First-principles data

formula; symmetry; case; theory; remark; result
Al₂NiCo; P4/mmm; -; MEAM (force field); doubtful: it relaxed to a cell whose proportions differ from the given one's by over 8%; volume per atom 11.8 Å³ per atom
Mg₆S₃Te₂Se (101̄0) surface; P31m; slab thickness = 6.4 Å; PBEsol+D3(BJ); -; E_vac − E_VBM 5.89 eV
cubic barium dichloride (110) surface; Fm3̄m; slab thickness = 7.7 Å; PBE; -; γ_surf 0.26 J m⁻²
argutite (germanium(IV) oxide); -; (100) slab, slab thickness = 9.0 Å; PBE+D3(BJ); doubtful: it includes the strain energy of another functional's geometry; γ_surf 1.17 J m⁻²
D019 Mg₀.₇₅Cd₀.₂₅; -; neutral cadmium vacancy (VCd), 24-site supercell, μ_Cd at the Cd-rich limit; PBE; doubtful; ΔEf 1.24 eV
ZrTi3O8; Pm; neutral Ti vacancy (site 1 of 3), 24-atom cell; PBEsol; -; "net spin magnetic moment per cell 2 Bohr magnetons; largest single-site spin moment (m_max) 0.810 Bohr magnetons"
Hf₃SeS₅; P31m; -; PBE+D3(BJ); -; "volumetric mass density 6.452 g/cm³; average nearest-neighbour interatomic distance 2.551 Å; lattice constant a 6.276 Å; c 5.846 Å; average bond length from Se to its 3 closest atoms 2.668 Å; average bond length from S to its 3 closest atoms 2.541 Å"
ordered W₀.₅Mo₀.₅SeTe; P3m1; antimony atom occupying a tellurium lattice site (SbTe) (site 3 of 4), 1/12 substitution; rev-vdW-DF2; -; ΔE_sub 1.21 eV